Calculated properties

| Crystal | Case | Functional | Remark | ¹¹⁵In quadrupolar coupling constant C_Q [MHz] |
|---|---|---|---|---|
| a-InGaZnO4 | In atom (bonded to 6 O; 3.02 Å from the defect) at interstitial H (charge +1; as a hydroxyl; nearest metals Ga at 2.5 Å, Zn at 2.5 Å, Zn at 2.7 Å, Ga at 2.8 Å and Ga at 3.0 Å) | HSE06 on r2SCAN geometries | such values missed their lab check, which had only other elements; a learned potential made the glass; includes a lasting rearrangement of the glass | 212 |